First-principles data

When tetragonal Cs2PoBrCl5 in I4mm, #107 is calculated with DFT-PBEsol, the static k value is 8.2.
When BeLiAgGeS4 in I-4 is calculated with DFT-PBEsol (remark: doubtful), the static k value is 8.8.
When Mg2Cd3S5 in R-3m (-2% biaxial strain in the (10-10) plane) is calculated with DFT-PBEsol (remark: doubtful), the static k value is 21.3.
We ran DFT-r2SCAN on BeHgZn2S4 in R3m and found that its static k value is 11.1.